Calculated properties

r2SCAN meta-GGA gives Zr3ScB2C4 in Amm2 a mean nearest-neighbour (NN) distance of zirconium for a coordination number of 5 of 2.338 Å.
r2SCAN meta-GGA predicts that orthorhombic ZrScBC2 in Cmcm, #63 has a mean nearest-neighbour (NN) distance of zirconium for a coordination number of 5 of 2.334 Å.
GGA-PBEsol predicts that HfZrTi2O8 in Pm has a mean nearest-neighbour (NN) distance of zirconium for a coordination number of 5 of 2.024 Å and a mean nearest-neighbour (NN) distance of hafnium for a coordination number of 5 of 2.004 Å.